Within MS2, the (11-20) surface of RuCoAl4 [R-3m] (8.1 Å film) (remark: doubtful: it includes the strain energy of another functional's geometry) is found to have a specific surface energy of 1.7 J m-2. Within PET-MAD-S 1.6 (machine-learned potential), the neutral magnesium vacancy (VMg) (site 6 of 7) in LiMg14Sn [Amm2] (32-atom supercell, referenced to the pure elements) is found to have an E_form of 0.9 eV. The (11-20) face of Cd2SeTe [P3m1] (d_slab = 4.4 Å) was studied in GGA-PBE, where its electron affinity χ equals 3.5 eV. Within GGA-PBE, the neutral silicon vacancy (VSi) in hafnon (HfSiO4) (36-atom simulation cell) is found to have a total spin moment per cell of 4 μ_B and a max. atomic spin moment ms of 0.760 μ_B.